Ti3VFe4Co4Si4 in Fm-3m, No. 225
functional: DFT (r2SCAN)
remark: the magnetic order is undecided
net magnetic moment μ: 0.00 Bohr magnetons per atom

Li5BeMn2N3S in Pc, No. 7
functional: DFT (r2SCAN)
mean atomic volume: 10.9 Å³/atom

RbLiHfTeO6 in R3, No. 146, (11-20) facet
functional: r²SCAN+rVV10
surface energy: 1.20 J/m^2

ZnIn2SnSb4 in I-4
functional: r²SCAN+rVV10
crystal density: 5.70 g/cm3
formation energy with respect to competing phases: 4 meV atom⁻¹
cohesive energy (E_coh): 2.84 eV atom⁻¹